Within r²SCAN+rVV10, ordered W0.25Mo0.75Se2 (0001) [No. 187] (Se termination above Mo, Se, Se, Mo, Se, Se and W and, on the other side, Se termination above Mo, Se, Se and W) is found to have a mean specific surface energy of 0.20 J m⁻², an energy per unit area to cleave the crystal of 24.8 meV/Å^2 and an azimuthally averaged mean surface stress (tensile > 0) of 0.0 N/m.

ordered Mg0.25Cd0.75Se [No. 215] was studied in r²SCAN+rVV10, where its ΔEf equals -0.9 eV/atom.

Within DFT-HSE06, Hf on La's site next to N on O's site in hexagonal La2O3 [P-3m1] (remark: the host may rearrange around Hf_La–N_O(+6); Hf_La–N_O(+6) may not be converged; Hf_La–N_O(+5) may not be converged) is found to have a trap level Et − Ev (6+/5+) of 1.15 eV and a trap depth Ec − Et (6+/5+) of 4.16 eV.

KBiP2S6 (10-1) [No. 4] (S termination above 2 S) was studied in DFT-r2SCAN, where its directionally averaged tensile surface stress equals 0.0 N/m.

Within DFT-HSE06, CuAu-I ordered In0.5Ga0.5As (112) (As termination above InGa, from the bulk band edges) is found to have an electron affinity χ of 4.5 eV.

Within DFT-HSE06, Nb on Sn's site next to a vacancy of Sn in rutile SnO2 [P42/mnm] (remark: Nb_Sn–v_Sn can rearrange into a lower defect; v_Sn(-4) may not be converged; v_Sn can rearrange into a lower defect) is found to have a binding energy Eb for Nb_Sn^{•} + V_Sn′′′′ -> (Nb_Sn-V_Sn)′′′ (positive = bound) of 3.20 eV.

The (010) surface of β-Zn2P2O7 [C2/m] (ending in Zn over 2 O, from the bulk band edges) was studied in DFT-HSE06, where its electron affinity χ equals 2.1 eV.

Within r²SCAN+rVV10, cotunnite-type lead bromide (100) (Br termination above Br and Pb, from the bulk band edges) is found to have an electron affinity χ of 3.8 eV.

C14H11CsO4 [No. 15] was studied in DFT-HSE06, where its calculated monolayer energy gap equals 4.76 eV.

Within DFT-r2SCAN, monoclinic Sr2ScSbO6 (001) (Sr2O2 termination above 2 O and, on the other side, 2 O termination above ScSb) is found to have a mean specific surface energy of 1.32 J m⁻², an occupied surface-state energy relative to the VBM of 0.60 eV, an unoccupied surface-state depth (Ec − Ess) of 1.63 eV and an azimuthally averaged mean surface stress (tensile > 0) of 1.7 N/m.

A random substitutional alloy of GaSb1−xNx (x = 0.022) [No. 216] was studied in r²SCAN+rVV10, where its ΔE_mix equals 26.2 meV/atom, its regular solution parameter Ω equals 2.409 eV per shared site, its ρ equals 5.63 g/cc and its excess volume over the linear Vegard interpolation between end members equals 0.0 %.

Within DFT-HSE06, the (C_O + N_O) complex in baddeleyite (zirconia) (remark: C_O–N_O(+7) may not be converged; a level of C_O–N_O may be missing) is found to have a spin magnetic moment in the +7 charge state of 0 Bohr magnetons.